DFT results

crystal	symmetry	system	theory	remark	result
YbNiSb	F-43m	biaxially strained by +2.4% in the (001) plane, cell otherwise fixed	DFT-PBEsol	4f levels left out	computed E_gap 0.0 eV
Cd3ZnS4	P-43m	on the lattice of Cd3ZnSe4	PBEsol+D3(BJ)	-	isotropic Poisson ratio (VRH) 0.246; speed of sound (longitudinal, polycrystalline) 3.927 km/s; transverse acoustic velocity v_T in polycrystalline form 2.278 km/s; Debye temperature Θ_D from the average sound velocity 254.5 K
HZO	P-4m2	uniaxial strain ε = -0.8% along [110]	DFT (LDA)	-	computed minimum vertical band gap 4.325 eV
Ti3SiGe4	P-43m	-	PET-OMat-S (machine-learned potential)	without LO-TO splitting	highest Γ-point phonon frequency 309 cm^-1
SnS2O6	Pa-3	-	DFT (LDA)	-	computed E_gap 2.1 eV
Ti3W4	Fmmm	-	DFT-PBE	-	largest Ti–ligand distance in the first coordination shell 3.369 Å
Ta6RhPt	P4/mmm	-	PET-MAD-S 1.6 (machine-learned potential)	-	mean atomic volume 17 Å3/atom
BaSr3Si4N8	Cm	+3% isotropic strain within the (001) plane	CHGNet 0.3.0 (machine-learned potential)	-	strain-induced change in total energy 11.87 meV per atom; mean in-plane stress σ_∥ (positive = tensile) 4.059 GPa
CsInOS	Pmm2	-	MACE-MPA-0 (machine-learned potential)	-	ΔH_f -1.1 eV/atom
FeNiB2	Pmn21	-2% biaxial strain in the (001) plane	DFT (LDA)	-	largest B–ligand distance in the first coordination shell 2.128 Å; perpendicular strain ε_⊥ along the (001) normal 1.787 %
K3Bi2PS6	P-3m1	-	DFT-PBE	-	mean atomic volume 26 Å3/atom
Ni3Sb	R-3m	-	r²SCAN+rVV10	-	magnetic moment 0.3 μB/atom